| Crystal | Symmetry | Functional | Result |
|---|---|---|---|
| RbMn₄S₈ | R3̄m | r²SCAN | average partial charge on rubidium by Bader partitioning 0.88 e; average partial charge on manganese by Bader partitioning 1.34 e; average partial charge on sulfur by Bader partitioning -0.78 e |
| La₄In₃Sn | Pmm2 | r²SCAN | average partial charge on lanthanum by Bader partitioning 1.33 e; average partial charge on indium by Bader partitioning -1.28 e; average partial charge on tin by Bader partitioning -1.46 e |
| ErFe₂Ge₂ | I4/mmm | r²SCAN | average partial charge on erbium by Bader partitioning 1.61 e; average partial charge on iron by Bader partitioning 0.17 e; average partial charge on germanium by Bader partitioning -0.98 e |
| Ca₃Fe₄Mo₆O₂₄ | P1̄ | r2SCAN+U | average partial charge on calcium by Bader partitioning 1.64 e; average partial charge on iron by Bader partitioning 1.55 e; average partial charge on molybdenum by Bader partitioning 2.68 e; average partial charge on oxygen by Bader partitioning -1.13 e |
| K₂CdPt₂O₆ | C2/m | r²SCAN | average partial charge on potassium by Bader partitioning 0.86 e; average partial charge on cadmium by Bader partitioning 1.28 e; average partial charge on platinum by Bader partitioning 1.51 e; average partial charge on oxygen by Bader partitioning -1.00 e |
| Zr₆FeGe₂ | P6̄2m | r²SCAN | average partial charge on zirconium by Bader partitioning 1.00 e; average partial charge on iron by Bader partitioning -2.15 e; average partial charge on germanium by Bader partitioning -1.94 e |
| LaZrSn | I4/mmm | r²SCAN | average partial charge on lanthanum by Bader partitioning 1.26 e; average partial charge on zirconium by Bader partitioning 0.68 e; average partial charge on tin by Bader partitioning -1.94 e |
| Sr2CuSbS5 | Cmc21 | r²SCAN | average partial charge on strontium by Bader partitioning 1.55 e; average partial charge on copper by Bader partitioning 0.54 e; average partial charge on antimony by Bader partitioning 1.51 e; average partial charge on sulfur by Bader partitioning -1.03 e |
| CsRbReS₄ | P2₁/m | r2SCAN+rVV10 | average partial charge on cesium by Bader partitioning 0.83 e; average partial charge on rubidium by Bader partitioning 0.82 e; average partial charge on rhenium by Bader partitioning 1.36 e; average partial charge on sulfur by Bader partitioning -0.75 e |
| CuAg2 | I4/mmm | r²SCAN | average partial charge on copper by Bader partitioning 0.07 e; average partial charge on silver by Bader partitioning -0.04 e |
| Ca₅MnS₆ | C2/m | r²SCAN | average partial charge on calcium by Bader partitioning 1.51 e; average partial charge on manganese by Bader partitioning 1.30 e; average partial charge on sulfur by Bader partitioning -1.48 e |
| YMg₃Ag₂ | P6/mmm | r²SCAN | average partial charge on yttrium by Bader partitioning 1.56 e; average partial charge on magnesium by Bader partitioning 1.24 e; average partial charge on silver by Bader partitioning -2.63 e |
| Cu₂AuSi | Pnma | r²SCAN | average partial charge on copper by Bader partitioning 0.13 e; average partial charge on gold by Bader partitioning -0.64 e; average partial charge on silicon by Bader partitioning 0.38 e |
| RbMnGaF₆ | P312 | r2SCAN+U | average partial charge on rubidium by Bader partitioning 0.94 e; average partial charge on manganese by Bader partitioning 1.65 e; average partial charge on gallium by Bader partitioning 2.19 e; average partial charge on fluorine by Bader partitioning -0.80 e |
| Y₃AlSe₂ | Immm | r2SCAN+rVV10 | average partial charge on yttrium by Bader partitioning 1.62 e; average partial charge on aluminum by Bader partitioning -1.76 e; average partial charge on selenium by Bader partitioning -1.55 e |
| Ba6PtS | R-3 | r²SCAN | average partial charge on barium by Bader partitioning 0.63 e; average partial charge on platinum by Bader partitioning -2.19 e; average partial charge on sulfur by Bader partitioning -1.57 e |
| Rb2CeAcSe4 | P2/m | r2SCAN+rVV10 | average partial charge on rubidium by Bader partitioning 0.79 e; average partial charge on cerium by Bader partitioning 1.83 e; average partial charge on actinium by Bader partitioning 2.00 e; average partial charge on selenium by Bader partitioning -1.35 e |
| SrRhCuGe₂ | I4̄m2 | r²SCAN | average partial charge on strontium by Bader partitioning 1.40 e; average partial charge on rhodium by Bader partitioning -0.70 e; average partial charge on copper by Bader partitioning -0.08 e; average partial charge on germanium by Bader partitioning -0.31 e |
| Ti2CuN | Cmcm | r²SCAN | average partial charge on titanium by Bader partitioning 1.44 e; average partial charge on copper by Bader partitioning -0.97 e; average partial charge on nitrogen by Bader partitioning -1.92 e |
| RbAgAl₂I₈ | P3̄ | r2SCAN+rVV10 | average partial charge on rubidium by Bader partitioning 0.88 e; average partial charge on silver by Bader partitioning 0.42 e; average partial charge on aluminum by Bader partitioning 2.18 e; average partial charge on iodine by Bader partitioning -0.71 e |
| YScS3 | Pnma | r²SCAN | average partial charge on yttrium by Bader partitioning 2.04 e; average partial charge on scandium by Bader partitioning 1.87 e; average partial charge on sulfur by Bader partitioning -1.31 e |
| Ca₃ZrSi₂O₉ | P2₁/c | r²SCAN | average partial charge on calcium by Bader partitioning 1.63 e; average partial charge on zirconium by Bader partitioning 2.68 e; average partial charge on silicon by Bader partitioning 3.31 e; average partial charge on oxygen by Bader partitioning -1.58 e |
| Ag₂SnSe₃ | Cmc2₁ | r2SCAN+rVV10 | average partial charge on silver by Bader partitioning 0.33 e; average partial charge on tin by Bader partitioning 1.25 e; average partial charge on selenium by Bader partitioning -0.64 e |
| Mn₂IBr₃ | P3̄m1 | r2SCAN+U+rVV10 | average partial charge on manganese by Bader partitioning 1.32 e; average partial charge on iodine by Bader partitioning -0.58 e; average partial charge on bromine by Bader partitioning -0.69 e |
| Sc₂Br₂Cl | C2/m | r2SCAN+rVV10 | average partial charge on scandium by Bader partitioning 1.10 e; average partial charge on bromine by Bader partitioning -0.71 e; average partial charge on chlorine by Bader partitioning -0.79 e |
| Ca₂LuSe₃ | P3̄m1 | r²SCAN | average partial charge on calcium by Bader partitioning 1.45 e; average partial charge on lutetium by Bader partitioning 1.75 e; average partial charge on selenium by Bader partitioning -1.55 e |
| Pa₆NpN₁₂ | R3̄ | r²SCAN | average partial charge on protactinium by Bader partitioning 2.62 e; average partial charge on neptunium by Bader partitioning 2.38 e; average partial charge on nitrogen by Bader partitioning -1.51 e |
| La2MgPt3Sn4 | P-4m2 | r²SCAN | average partial charge on lanthanum by Bader partitioning 1.60 e; average partial charge on magnesium by Bader partitioning 1.53 e; average partial charge on platinum by Bader partitioning -1.52 e; average partial charge on tin by Bader partitioning -0.04 e |
| NaZnCl₃ | C2/c | r2SCAN+rVV10 | average partial charge on sodium by Bader partitioning 0.88 e; average partial charge on zinc by Bader partitioning 1.19 e; average partial charge on chlorine by Bader partitioning -0.69 e |
| Au₃InGaSn | P2₁/m | r²SCAN | average partial charge on gold by Bader partitioning -0.72 e; average partial charge on indium by Bader partitioning 0.75 e; average partial charge on gallium by Bader partitioning 0.69 e; average partial charge on tin by Bader partitioning 0.73 e |
| Sc₂Se₃ | P1̄ | r²SCAN | average partial charge on scandium by Bader partitioning 1.81 e; average partial charge on selenium by Bader partitioning -1.20 e |
| Pd₁₂Al₃Sb | P4/mmm | r²SCAN | average partial charge on palladium by Bader partitioning -0.49 e; average partial charge on aluminum by Bader partitioning 1.73 e; average partial charge on antimony by Bader partitioning 0.68 e |